Simulation summary

| formula | space group | system | functional | remark | result |
|---|---|---|---|---|---|
| ST12 germanium | - | under biaxial strain of +1.5% in the (100) plane | r²SCAN | - | median energy of the optical transitions 2.442 eV; energy relative to the unstrained cell 3.885 meV/atom; mean in-plane stress, positive in tension 2.202 GPa |
| C3H3BrO2 | Cmc2_1 | - | OFR2 | - | onset of strong absorption (10 per μm) 3.067 eV; reflectance at 589 nm 11.54 %; refractive index at 589 nm 2.029; extinction coefficient at 589 nm 0.000; refractive index at 193 nm 1.365; extinction coefficient at 193 nm 0.323 |
| Cu3In2Sn | Amm2 | - | PBEsol | - | density of states within about 0.2 eV of the Fermi level 0.361 states/eV per atom |
| PtPd2Cu6 | C2/m | - | HSE12 | - | calculated band gap 0.00 eV |
| Pb5CdSeTe5 | P3m1 | - | GFN1-xTB (tight binding) | - | volume 29.3 Å³/atom |
| LaScWO6 | P312 | lattice fixed to that of LaAlWO6 | evGW@r2SCAN | - | calculated smallest direct gap 5.992 eV |
| YbNiIn5 | P4/mmm | - | MACE-MPA-0 (machine-learned potential) | - | shear modulus (Hill average) 26.84 GPa; Young's modulus (Hill average) 68.95 GPa; elastic constant C11 93.79 GPa; elastic constant C12 36.72 GPa; elastic constant C13 36.06 GPa; elastic constant C33 76.27 GPa |
| V4N3 | R-3m | lattice fixed to that of Ti4N3 | r²SCAN | - | density of states within about 0.2 eV of the Fermi level 0.710 states/eV per atom |
| WTaPd4 | P4/mmm | - | SG4 | - | volume 15.1 Å³/atom |
| Li4CuBr5 | R3m | - | HSE06 | - | energy of formation -1.50 eV/atom |
| Fe4Ag3Pt2 | Imm2 | - | r²SCAN | - | volume 14.7 Å³/atom |
| Cd3Hg3S4Te2 | P3m1 | - | SOGGA | - | volume 27.7 Å³/atom |
| CaPb2 | R-3m | - | AM05 | - | density of states within about 0.2 eV of the Fermi level 0.235 states/eV per atom; mean Fermi velocity 5.092 10⁵ m/s |
| Hg4SSe3 | P3m1 | on the lattice of Cd4SSe3 | HSE03 | - | calculated band gap 0.00 eV |
| Nb4ZrC4 | I4/m | - | PBEsol+DMFT | - | largest lasting moment of a d shell in the paramagnet 0.064 μB; largest instantaneous moment of a d shell 1.662 μB; mass enhancement of the quasiparticles 1.046 |
| InGa2AlAs4 | P-42m | - | PET-MAD-S 1.6 (machine-learned potential) | - | energy of formation -0.45 eV/atom |
| K3SeF | Pm-3m | - | r²SCAN | - | mean electron mass 0.31 m_e |
| Li4CdN2 | C2/m | under biaxial strain of -2.4% in the (0001) plane | PBEsol | - | onset of strong absorption (10 per μm) 1.929 eV; reflectance at 589 nm 32.69 %; refractive index at 589 nm 3.502; refractive index at 193 nm 1.572; extinction coefficient at 193 nm 1.222 |
| BaGaSiF | P4/nmm | - | PET-MAD-S 1.6 (machine-learned potential) | - | bulk modulus 52 GPa |
| SrRh2SiGe | I4mm | - | MS1 | doubtful: it includes the strain energy of another functional's geometry | energy of formation -0.84 eV/atom |
| SrCaNi2Al6 | Amm2 | on the lattice of SrCaPt2Al6 | r2SCAN+rVV10 | - | density of states within about 0.2 eV of the Fermi level 0.494 states/eV per atom |
| Fe2Co3Ga | C2/m | - | r²SCAN | doubtful: it includes the strain energy of another functional's geometry | energy of formation -0.13 eV/atom |
| Fe8Al2Si | C2/m | no spin | r²SCAN | - | calculated band gap 0.00 eV |
| HgBe7S5Se3 | P3m1 | - | r2SCAN+rVV10 | - | energy of formation -0.96 eV/atom |